Calculated properties

r2SCAN on HSE06 geometries predicts that Hf incorporated on the Al sublattice neighboring N incorporated on the O sublattice (Hf_Al–N_O) in α-alumina in R-3c, no. 167 (charge +1, spin 1/2, about C1 symmetry, nucleus: Hf with 5 O at 1.97 to 2.14 Å and 1 N at 2.16 Å, part of the defect, 2.16 Å from the atom with the most spin) has a spin-up minus spin-down electron count in the atom's Voronoi cell of 0.013 electrons.

PBEsol on rescaled r2SCAN geometries gives Br trapped at a vacancy of Ti in TiAl3 in I4/mmm (Br next to 3 Ti and 9 Al, one Al atom moved from its own site to a site of Ti, including the vacancy's formation, Br taken from Br2 gas, removed Ti referred to the pure element) (remark: not checked against measurements) an E_sol (no ZPE) of 3.12 eV and a solution energy including r2SCAN zero-point energy of 3.14 eV.

r2SCAN+rVV10 predicts that the W/o-HfO2/W stack in short circuit ((001)-oriented Pca2_1 film, (110)-oriented metal) (8 cation planes thick, bcc W strained to fit the film, abrupt single-domain model, polarization counted from cubic fluorite, with 1 O added for each outermost cation at its top interface, polarized toward the top interface) (remark: not checked against measurements) has a P_z(mid-film structure) − P_z(cubic fluorite) at zero field of 54.3 μC/cm2, an electric flux density at the center of the film of 54.4 μC/cm2, an out-of-plane strain at the film centre with respect to bulk constrained to the same in-plane lattice of 0.0 % and a bulk value of the average out-of-plane cation–anion polar shift of 0.29 angstrom.

HSE06 on r2SCAN geometries predicts that an O atom (bonded to 3 Ga at 1.84 to 1.91 Å) in amorphous mixed oxide of indium, gallium and zinc in the atomic proportions 1:4:1 (defect-free, quenched sample 5) (remark: such values missed their lab check; a learned potential made the glass) has a ¹⁷O quadrupolar coupling constant C_Q of 6.30 MHz.

PBEsol on HSE06 geometries predicts that Ca on Hf's site next to interstitial Cu in monoclinic HfO2 in P21/c (charge +2, spin 1/2, about C1 symmetry, nucleus: Hf with 7 O at 2.04 to 2.23 Å, 2.1 Å from the atom with the most spin) has a spin-up minus spin-down electron count in the atom's Voronoi cell of -0.005 electrons.

r2SCAN+rVV10 predicts that a free-standing (112) film of 8 cation layers cut from tetragonal (P42/nmc) Hf0.5Zr0.5O2 (indexed on a 3.6 × 3.6 × 5.2 Å cell, Hf and Zr in alternate planes, with 3 HF taken up on each face per 37 Å² cell) (remark: not checked against measurements; it may have no barrier to the lower form; only metastable) has an effective coordination number (ECN) in cation layer 2 from the surface, top and bottom averaged of 6.7 and an effective coordination number (ECN) in cation layer 3 from the surface, top and bottom averaged of 7.2.

GGA-PBEsol gives PbTiO3 crystallized in a perovskite lattice ((110) film at +2% biaxial strain, space group P1, pseudocubic axes a ≤ b, single domain at 0 K and fixed strain) (remark: the same calculation in r2SCAN+rVV10 missed its lab check; the cell is polar, so this may be a frozen ferroelectric's response; r2SCAN+rVV10 missed a lab check of how strain shifts anatase's soft mode) an induced out-of-plane polarisation at a field of 1 MV/cm, in the softer sense of 6.66 μC/cm2 and a stored energy density at an out-of-plane field of 1 MV/cm in the softer direction of 3.39 J/cm³.

HSE predicts that As incorporated on the Si sublattice neighboring a vacancy on the Si sublattice (As_Si–V_Si) in 4H-silicon carbide in P63mc, no. 186 (on the hexagonal site of Si and the quasi-cubic site of Si, net spin 3 μB at charge 0 and 2 μB at charge -1, in a metastable form at charge -1) (remark: the same atoms are lower as another defect; the spin is unsure) has a trap level E_t − E_v (0/−1) of 1.90 eV and a trap depth E_c − E_t (0/−1) of 1.24 eV.

r2SCAN+rVV10//rev-vdW-DF2 predicts that the reaction Ir(MeCp)(cod)* → Ir(cyclo[C(CH2)CHCHCHCH])(cod)* + H* on Ir(111) precovered with 7.4 O per nm² (1.61 nm² cell, cod: 1,5-cyclooctadiene) (remark: the same calculation in rev-vdW-DF2 missed its lab check on clean surfaces' barriers; it binds differently on the clean surface) has a change in transition-state energy from the clean surface, with both energies relative to the gas of 0.43 eV.

rev-vdW-DF2 gives CH3N(CH3)CHC(CH2)O/NiSi(010) (Ni/Si-terminated, axis convention b < a < c) a net Bader charge of the adsorbate of -1.38 e, a work function shift on adsorption at 1 adsorbate per 1.16 nm² of -1.24 eV and a highest-frequency harmonic mode of the adsorbate of 3081 cm-1.

HSE predicts that Na incorporated on the In sublattice (Na_In) in ordered In0.25Al0.75P in P-43m, no. 215 (an ordered alloy) has a d_NN(Na–P) at q = +1 of 2.70 angstrom, a displacement of Na from the lattice site in charge state +1 of 0.09 angstrom, a d_NN(Na–P) at q = 0 of 2.62 angstrom, a displacement of Na from the lattice site in charge state 0 of 0.21 angstrom, a d_NN(Na–P) at q = -1 of 2.61 angstrom and a displacement of Na from the lattice site in charge state -1 of 0.15 angstrom.

DD-PBE0 on HSE06 geometries gives Ti incorporated on the Ga sublattice neighboring a vacancy on the Ga sublattice (Ti_Ga–V_Ga) in β-gallium oxide in C2/m, no. 12 (charge +1, spin 1/2, on the Ga site with 4 O at a mean 1.84 Å and the Ga site with 4 O at a mean 1.84 Å, about C2 symmetry, nucleus: Ga with 6 O at 1.91 to 2.09 Å, 4.48 Å from the atom with the most spin, mean of 2 alike) (remark: the ground state is unsure; may be spin-contaminated; the isotropic part lacks core polarization) a Fermi contact term for ⁶⁹Ga of 32.9 MHz and a ⁶⁹Ga anisotropic hyperfine parameter b (A∥ = a + 2b) of -0.16 MHz.

HSE06 on r2SCAN+rVV10 geometries predicts that non-polar orthorhombic (Pbcn) HfO2 with Al on 12.5% of the cation sites and compensating vacancies on 3.12% of the O sites (clamped to the polar phase's (001) plane at -2% biaxial strain, in its own lowest orientation, one quasi-random Hf28Al4O62 cell) (remark: not checked against measurements; a more distorted form of the stress-free polar phase is lower) has an energy relative to the polar orthorhombic Pca2_1 film of -85.2 meV per formula unit.

RPBE gives Mg solute at the (21-31) twin boundary in hexagonal close-packed Ru (one solute atom per 0.93 nm²) (remark: only its sign in r2SCAN was checked against measurements) a Rice-Wang ΔW_sep per solute, most favorable free-surface site on either side of the fracture (< 0 embrittling) of -1.41 eV.

r²SCAN gives substitutional Au neighboring substitutional Ga (Au_Si–Ga_Si) in Si (silicon) (in its lowest form at each charge) a lowest of the three principal elastic dipole components, charge -1, Fermi level pinned to the VBM (positive = lattice dilation) of -4.8 eV, a middle of the three eigenvalues of the elastic dipole P, charge state q = -1, Fermi level pinned at the VBM, P > 0 for expansion of 3.7 eV and a largest principal value of the elastic dipole tensor in charge state -1 with the Fermi level at the VBM (positive for lattice expansion) of 12.0 eV.

r2SCAN on HSE06 geometries predicts that Al on Zr's site next to N on O's site in monoclinic ZrO2 in P21/c (charge -1, spin 1/2, on the O site with 3 Zr at a mean 2.09 Å, about C1 symmetry, nucleus: Zr with 6 O at 2.05 to 2.31 Å and 1 N at 2.22 Å, 2.22 Å from the atom with the most spin) (remark: this charge is never the stable one; the isotropic part lacks core polarization; in a test radical the isotropic part was over 25% off the all-electron value) has an axial hyperfine parameter b of ⁹¹Zr (defined by A∥ = a + 2b) of -0.53 MHz.

LAK on r2SCAN geometries gives cubic SrTiO3 (Pm-3m) with Zr/(Zr+Ti) = 3.7% (6.2×10²⁰ cm⁻³) (periodic array of neutral dopants, at the undoped r2SCAN lattice, no spin-orbit coupling) (remark: not checked against measurements; forms that distort the whole host were lower) a root-mean-square matrix element for electron scattering by dopants, multiplied by the cell volume, at wavevector transfer 0.54 Å⁻¹ and 0.04 eV from the band edge of 44 eV Å³.

B3LYP-D4/C-PCM predicts that the fourth intermediate in the aqueous cleavage of the Si-O bond of SiF3-OHf(OH)3 (a cluster model of a silicate of Hf) by water (helped by H3PO4) (3 further explicit waters, etchant at 1 mol/L, associative path; at this point: adduct) has a r(Si–O_leaving) of 1.872 angstrom.

r²SCAN predicts that bulk SiGe (F-43m) in which 1.56% of the silicon sites are occupied by cadmium (impurity density 3.7×10²⁰ cm⁻³) (ordered alloy, periodic array of neutral dopants, at the undoped r2SCAN lattice, no spin-orbit coupling) (remark: not checked against measurements; its carriers are neither clearly free nor bound; the valence band edge is ill-defined) has a shift of the lowest VBM sublevel (doped − undoped) of -0.271 eV, a SW of the lowest VBM sublevel of 40 %, a change in energy with doping of the next-to-lowest level arising from valence band edge splitting of 0.279 eV and a spectral weight of the second-lowest sublevel of the split valence band edge of 58 %.

RPBE gives an isolated V adatom on Cu(100) (remark: the same calculation in r2SCAN+rVV10 missed its lab check on barriers) a hopping barrier along the easiest diffusion direction of 0.452 eV and an exchange diffusion barrier with a surface atom of 0.714 eV.

r²SCAN gives one hydrogen atom introduced into the amorphous W64B20N16 structure (in one cell, at the most stable site, with nearby atoms W 1.85, W 1.88, B 2.26 Å away) (remark: a learned potential made the glass) a H vibrational frequency (frozen host, lowest of three modes) of 613 cm-1, a H vibrational frequency (host atoms fixed, middle of three modes) of 1152 cm-1 and a H vibrational frequency (frozen host, highest of three modes) of 1468 cm-1.

DD-r2SCAN predicts that Au incorporated on the Ti sublattice (Au_Ti) in antiferrodistortive strontium titanate (net spin 1 μB at charge 0 and 0 μB at charge -1) (remark: one charge is never the lowest (negative U); depends on the cell's size; may include a distortion of the host itself) has an offset ΔQ of the potential energy curve minima for charge states 0 and -1 of 4.43 amu^½ Å and a max. atomic displacement, 0/-1 of 0.41 angstrom.

HSE06-D3(BJ)//r2SCAN+rVV10 predicts that the ligand transfer F* + AlCl3 → Cl* + AlFCl2, which hands Cl to a top In atom (originally bonded to 6 F) on InF3 surface with (01-12) orientation (1.17 nm² cell) (remark: not checked against measurements) has an energy of the most stable bound configuration located relative to reactants at infinite separation of -3.10 eV and a ΔE_r from the lowest-energy bound state found to the separated products of 2.50 eV.

G0W0@ωB97X-D3(BJ)//ωB97X-D3(BJ) predicts that gaseous SO2I2 (name: diiododioxosulfur) has an E_B of occupied level 7 (numbered from the HOMO, degenerate levels grouped) of 13.0 eV, an E_B of occupied level 8 (numbered from the HOMO, degenerate levels grouped) of 13.3 eV, an E_B of occupied level 9 (numbered from the HOMO, degenerate levels grouped) of 16.4 eV, an E_B of occupied level 10 (numbered from the HOMO, degenerate levels grouped) of 16.9 eV, an E_B of occupied level 11 (numbered from the HOMO, degenerate levels grouped) of 17.0 eV and an E_B of occupied level 12 (numbered from the HOMO, degenerate levels grouped) of 19.8 eV.

TASK on r2SCAN geometries gives AlAs:Be (F-43m, [Be] = 1.4×10²¹ cm⁻³, 6.25% of the Al sublattice) (periodic array of neutral dopants, at the undoped r2SCAN lattice, no spin-orbit coupling) (remark: the same calculation in HSE06 missed its lab check) an optical m* (undoped host, RBA, same hole density p) of 0.575 m_0 and an unscreened plasma energy of the undoped host in the rigid-band approximation at the same hole concentration of 1.81 eV.

HSE predicts that S incorporated on the As sublattice neighboring a vacancy on the Ga sublattice (S_As–V_Ga) in GaAs (gallium arsenide) (charge -1, spin 1/2, about Cs symmetry, nucleus: Ga with 4 As at 2.46 to 2.50 Å, 2.47 Å from the atom with the most spin, mean of 2 alike) has a spin-up minus spin-down electron count in the atom's Voronoi cell of 0.035 electrons, a s-projected spin magnetization within the atom's PAW sphere of 0.002 electrons, a PAW-sphere p spin population of the atom of 0.022 electrons and a d contribution to the site's PAW-sphere spin magnetisation of 0.006 electrons.

r2SCAN-D4//rev-vdW-DF2 gives Se2Cl2(cr) (molecular crystal, space group P21/c, 4 formula units per primitive cell) (remark: the same calculation in rev-vdW-DF2 missed its lab check on differences between like compounds; the crystal's bond lengths may be wrong, to judge by measurements) an energy of sublimation in the static-lattice approximation of 62.6 kJ/mol, a subl. enthalpy (298 K) of 57.8 kJ/mol and a D4 London dispersion contribution to the sublimation energy (no vibrations) of 32.3 kJ/mol.

B3LYP-D4/C-PCM predicts that the first transition state for Cd–Se bond cleavage in Cd(OH)(H2O)2-SeH (CdSe cluster model) by HCl in water (3 further explicit waters, etchant at 1 mol/L, its parts already together, a path on which the metal first binds the new group; at this point: Cd-Cl forms and Cd-O breaks) has a r(Cd–Se_leaving) of 2.592 angstrom, an imag. freq. (abs. value) of 55 cm-1, a forming Cd–Cl bond distance of 2.935 angstrom and an angle between the forming bond and the leaving-group bond of 94 degrees.

transition-state theory on r2SCAN+rVV10 with rev-vdW-DF2's prefactor predicts that a single S adatom on bare tetragonal W2N(001), of the β-Mo2N type (remark: this method missed its lab check on barriers; the slab's magnetism may be an artefact; the surface is metastable, as it has a lower form) has a single-path hopping rate in the most favorable direction at 25 °C of 9.4e-10 s⁻¹, a single-path hopping rate in the most favorable direction at 100 °C of 2e-05 s⁻¹, a single-path hopping rate in the most favorable direction at 250 °C of 1.7 s⁻¹ and a single-path hopping rate in the most favorable direction at 400 °C of 930 s⁻¹.

r²SCAN predicts that a Zn atom (bonded to 4 O; 2.70 Å from the defect) at an O vacancy (charge 0; the missing O was bonded to 4 Zn; nearest metals Zn at 1.6 Å, Zn at 1.8 Å, Zn at 1.8 Å, Zn at 2.2 Å and Zn at 2.7 Å) in amorphous indium-zinc oxide (1:5 In:Zn) (remark: not checked against measurements; a learned potential made the glass; it may ionize in a larger cell; with the core hole its sign may differ) has an initial-state Zn 1s core-level shift (CLS) from the mean Zn binding energy in the defect-free film of -0.24 eV and a Zn 1s binding energy shift in the initial-state approximation, relative to the same atom without the defect of 0.01 eV.

RPBE on rescaled r2SCAN geometries gives one carbon atom introduced into the amorphous Ti42C17N41 structure (in one cell, at the most stable site, with nearby atoms N 1.33, C 1.45, Ti 2.11, Ti 2.38, Ti 2.60, Ti 2.67 Å away, without zero-point energy) (remark: not checked against measurements; a most stable site has a host atom moved to another place, and a lower one may have been missed; a learned potential made the glass) a solution energy per atom at the lowest-energy site, referenced to diamond of -0.05 eV.

r²SCAN predicts that an O atom (bonded to 3 Ga at 1.91 to 1.94 Å) in amorphous indium-gallium oxide (1:5 In:Ga) (defect-free, quenched sample 8) (remark: such values missed their lab check; a learned potential made the glass) has a ¹⁷O quadrupolar coupling constant C_Q of 4.26 MHz and a quadrupolar asymmetry of 0.79.